First-principles data

dolomite CaMgC2O6 / PBE / average electron effective mass: 1.99 m0
T2-MgAl2C2, +0.8% biaxial strain parallel to (11-20) / PBEsol on HSE06 bands + spin-orbit coupling / spherically averaged electron mobility μn (300 K): 207.8 cm²/Vs / 300 K electron mobility averaged within the strain plane: 212.7 cm²/Vs / 300 K electron mobility, perpendicular to the plane of strain: 198.2 cm²/Vs / hole mobility μh at 300 K (averaged over directions): 52.95 cm²/Vs / ⟨μh⟩ in the strained plane (300 K): 68.55 cm²/Vs / hole mobility μ⊥ at 300 K (perpendicular to the strain plane): 21.77 cm²/Vs
RuMo (P-3m1), on the lattice of RuIr / LDA / electronic DOS in a window of about ±0.2 eV centered on the Fermi energy: 0.868 states/eV per atom / ⟨vF⟩: 4.652 10⁵ m/s
NaTlSe2 (R-3m) / MACE-MPA-0+D3(BJ) (machine-learned potential) / average volume per atom: 24.6 A^3/atom
chalcopyrite CuGaTe2 / PBEsol / calculated bandgap: 0.35 eV [experimental value: band gap 1.18 eV (chalcopyrite)]
MgGeO2 (R-3m) / SevenNet-0 (machine-learned potential) / average volume per atom: 11.1 A^3/atom
C1 In1 Ti2 (No. 194) / r2SCAN / average volume per atom: 15.0 A^3/atom
B2 IrAl, pressure: 4 GPa / r2SCAN / average volume per atom: 13.2 A^3/atom